compound	space group	system	functional	spectral weight on magnetic ions normalised to the total at the poorer edge of the DMFT energy gap, assigned 0 if there is no gap or a broad band sets it [%]
Tc$_{2}$CuIn$_{8}$	P4/mmm, no. 123	double counting: fixed, kelvin: 600	r²SCAN+DMFT at 600 K with a fixed double counting	0.00
NiTe$_{2}$O$_{5}$	Pnma, no. 62	double counting: following, kelvin: 600	r²SCAN+DMFT at 600 K	1
Ba$_{4}$Pb$_{3}$Ti$_{4}$Nb$_{4}$O$_{24}$	P$\bar{4}$3m, no. 215	double counting: following, kelvin: 600	r²SCAN+DMFT at 600 K	0.00
orthorhombic WO$_{2}$	-	double counting: following, kelvin: 600	r²SCAN+DMFT at 600 K	0.00